Simulation summary

Compound & Symmetry & Method & Shortest Cu–Cu distance [Å] & Shortest Cu–Ge bond length [Å] & Shortest La–Cu bond length [Å] & Shortest La–Ge bond length [Å] \\
\hline
La$_{2}$Cu$_{2}$Ge & C2/m, monoclinic & r²SCAN & 2.49 & 2.49 & 3.08 & 3.13 \\